r2SCAN+rVV10 run on clean (0001) surface of ruthenium, Ru atom (bonded to 7 C, and to 3 Ru of the surface) of intact adsorbed tricarbonyl(2,3-dimethylbutadiene)ruthenium, θ = 0.99 nm⁻² (remark: at best metastable, as a reacted form is lower) finished: minimum bond distance r_min(Ru–C) = 1.95 Å, longest Ru-C bond distance = 2.23 Å, Ru–Ru bond length to the surface = 2.76 Å, height relative to the topmost heavy atom of the surface before adsorption = 2.4 Å
r2SCAN+rVV10 run on bare RuAl(110) surface, Ru atom (in C8H10O2Ru; bonded to 6 C, and to 2 Al of the surface) of reacted tricarbonyl(2,3-dimethylbutadiene)ruthenium (split into C8H10O2Ru (on Al and Ru) and CO (on Ru)), θ = 1.00 nm⁻² (remark: other products may be lower) finished: minimum bond distance r_min(Ru–C) = 1.99 Å, longest Ru-C bond distance = 2.32 Å, shortest adsorbate–surface Ru–Al distance = 2.57 Å, Ru-Al bond length to surface (max) = 2.58 Å, height relative to the topmost heavy atom of the surface before adsorption = 2.1 Å
r2SCAN+rVV10 run on clean (110) surface of molybdenum, Ru atom (bonded to 7 C, and to Mo of the surface) of intact adsorbed tricarbonyl(1,3-cyclohexadiene)ruthenium, θ = 0.89 nm⁻² finished: minimum bond distance r_min(Ru–C) = 1.99 Å, longest Ru-C bond distance = 2.26 Å, Ru–Mo(surf) bond length = 2.74 Å, height relative to the topmost heavy atom of the surface before adsorption = 2.3 Å